r2SCAN run on NbCd2 [P6/mmm] finished: ab-plane ρ × λ = 39.51 10⁻¹⁶ Ω m², out-of-plane (c-axis) ρλ product = 11.44 10⁻¹⁶ Ω m²
r2SCAN+D4 run on Cs₂LaBiS₄ [P2/m, no. 10] finished: me* = 0.41 m0